bare Ru(0001), surface Ru atom (bonded to 9 Ru, and to C and Ru of the adsorbate; 0.1 Å above the adsorbate-free surface's top heavy atom; one of 2 alike) beside intact adsorbed (2,4-dimethylpentadienyl)(ethylcyclopentadienyl)ruthenium, coverage 0.99 per nm² by r2SCAN ΔSCF on r2SCAN+rVV10 geometries (remark: its lab check passed, but had no case like this; partly dissociated, with a bond stretched by over 18%) -> Ru 3d5/2 binding energy (referenced to the Fermi level, calibrated to one measured line) 279.78 eV, ΔBE(Ru 3d5/2) vs. the substrate peak -0.21 eV, initial-state contribution to the Ru 3d5/2 core-level shift relative to the substrate peak -0.22 eV, final-state contribution to the Ru 3d5/2 core-level shift relative to the substrate peak 0.01 eV